Calculated properties

MgCo₄Ga₅ (P4/mmm)
functional: r2SCAN
density of states at the Fermi level: 0.38 per eV per atom

RhPdCuIn (F-43m)
functional: r2SCAN
density of states at the Fermi level: 0.19 per eV per atom

CaFeCuC (P4/nmm)
functional: r2SCAN
density of states at the Fermi level: 0.48 per eV per atom

Mn₄InGeC₂ (P-6m2)
functional: r2SCAN
density of states at the Fermi level: 0.29 per eV per atom

Nd₂MgGe₂ (P4/mbm)
functional: r2SCAN
density of states at the Fermi level: 0.33 per eV per atom

HfZrNbPd (P4mm)
functional: r2SCAN
density of states at the Fermi level: 0.79 per eV per atom

Mg₂ZrZn (Pmma)
functional: r2SCAN
density of states at the Fermi level: 0.40 per eV per atom

La₃Rh₂Cu₂Ge₂Si₂ (Immm)
functional: r2SCAN
density of states at the Fermi level: 0.54 per eV per atom

Tl₂U₃S₈ (C2/m)
functional: r2SCAN+rVV10
density of states at the Fermi level: 0.086 per eV per atom

RuRh4 (I4/m)
functional: r2SCAN
density of states at the Fermi level: 1.22 per eV per atom

Fe₂Pd (Fd-3m)
functional: r2SCAN
density of states at the Fermi level: 0.48 per eV per atom

Hf₂ZrNi₂Pd₂P₄ (Pm)
functional: r2SCAN
density of states at the Fermi level: 0.17 per eV per atom

TiSnBi (Fddd)
functional: r2SCAN
density of states at the Fermi level: 0.55 per eV per atom

NpPd₂Au₃ (Imm2)
functional: r2SCAN
density of states at the Fermi level: 0.20 per eV per atom

Sc₂Ti₂CSb₂ (I4/mmm)
functional: r2SCAN
density of states at the Fermi level: 0.55 per eV per atom

BaIn₃Sn (Imm2)
functional: r2SCAN
density of states at the Fermi level: 0.25 per eV per atom

Zr2AlC MAX phase (P63/mmc)
functional: r2SCAN
density of states at the Fermi level: 0.29 per eV per atom

LaPdAuZn (R3m)
functional: r2SCAN
density of states at the Fermi level: 0.48 per eV per atom

LaScCu₂Ge₂ (P-3m1)
functional: r2SCAN
density of states at the Fermi level: 0.31 per eV per atom

ZrCu (Cm)
functional: r2SCAN
density of states at the Fermi level: 0.88 per eV per atom

Ba6MgZn5 (Cmmm)
functional: r2SCAN
density of states at the Fermi level: 0.74 per eV per atom

La₂Ir₃AuGa₄ (P-4m2)
functional: r2SCAN
density of states at the Fermi level: 0.69 per eV per atom

Ti₈NiAg₃ (P4/mmm)
functional: r2SCAN
density of states at the Fermi level: 0.55 per eV per atom

Ca₂Zn₆In (P-3m1)
functional: r2SCAN
density of states at the Fermi level: 0.32 per eV per atom